Computed values

crystal & space group & system & theory & ionization energy [eV] \\
\hline
beta-Y$_2$Si$_2$O$_7$ (110) surface & C2/m, monoclinic & 10.7 Å slab & DFT (PBE) & 6.3 \\